DFT results

| Crystal | System | Functional | Remark | Stable charge state at the a-InGaZn4O7 VBM [e] | Stable charge state at the CBM of amorphous InGaZn4O7 [e] |
|---|---|---|---|---|---|
| vacant O site near the boundary between non-crystalline Al2O3 and non-crystalline InGaZn4O7 | 6.7 Å into the amorphous InGaZn4O7 from interface 2, at a site bonded to 1 Ga + 1 In + 1 Zn | TASK | one site in one model; shallow levels aren't counted; a lower structure may be missing | 2 | 0.00 |
| O vacancy with added N near the amorphous HfO2/amorphous InGaZn4O7 interface | 1.0 Å into the amorphous HfO2 from interface 1 | TASK | one site in one model; shallow levels aren't counted; a nearby site is lower; a lower state of another sort isn't counted; includes a wider rearrangement of the stack | 3 | -1 |